{"formula": "Si(111) with H termination away from the reaction site", "case": "reaction Si3H8(g) → SiH(SiH3)2* + H* (dissociative adsorption) at two neighbouring top atoms (bare Si and bare Si), periodic surface cell, 1.15 nm²", "xc": "transition-state theory on rev-vdW-DF2//r2SCAN+rVV10", "remark": "r2SCAN+rVV10 missed its lab check on barriers; a lower path may exist", "log10 of the reaction rate per free site in s⁻¹ from the gas at 1 Torr and 600 °C": 4.1, "log10 of the reaction rate per free site in s⁻¹ from the gas at 1 Torr and 800 °C": 3.7, "log10 of the reaction rate per free site in s⁻¹ from the gas at 1 Torr and 1000 °C": 3.4, "log10(k/s⁻¹) from the adsorbed state at 400 °C": 12.0, "log10(k/s⁻¹) from the adsorbed state at 600 °C": 12.2, "log10(k/s⁻¹) from the adsorbed state at 800 °C": 12.3}
{"formula": "Ge(111):Br with one Br per top Ge", "case": "etch step (*Ge)3GeBr + H2O(g) → (*Ge)2GeBr(OH) + *GeH (H2O breaking the Ge-Ge back bond), 1.25 nm^2 surface supercell", "xc": "transition-state theory on RPBE//r2SCAN+rVV10", "remark": "r2SCAN+rVV10 missed its lab check on barriers", "log10 of the reaction rate per free site (s⁻¹) from the gas at 1 Torr and 25 °C": -49.3, "log10 of the reaction rate per free site (s⁻¹) from the gas at 1 Torr and 250 °C": -27.2, "log10 of the reaction rate per free site (s⁻¹) from the gas at 1 Torr and 600 °C": -15.3}